Computed values

* monoclinic rubidium calcium zinc selenide (Rb₂CaZn₂Se₄) (space group C2/m, monoclinic), (010) surface, film 4.1 angstroms in thickness: SevenNet-l3i5 (machine-learned potential) surface energy γ 0.25 J/m²
* cubic FeSeS(001) slab (space group P2₁3, cubic), film 5.5 angstroms in thickness: r2SCAN+rVV10 surface energy γ 1.26 J/m²
* tetragonal intermetallic Sr₂Pt₄Zn₃Al (space group P4̄m2, tetragonal), Vac(Zn)× center (4-fold site), 40-atom simulation cell, with respect to the elemental phases: r2SCAN+SOC (remark: doubtful: it includes the strain energy of another functional's geometry) formation enthalpy 1.60 eV
* tetragonal Ga₄GeSb₂Te(100) slab (space group I4̄2m, tetragonal), film 6.0 angstroms in thickness: HISS E_vac − E_CBM 4.36 eV